First-principles data

Within HSE06, intermetallic Nb2TaMo5W (Cm, no. 8) (remark: doubtful: it includes the strain energy of another functional's geometry) is found to have a ΔH_mix relative to Nb2TaW6 (C2/m) and Nb2TaMo6 (C2/m) of -6.161 meV atom⁻¹.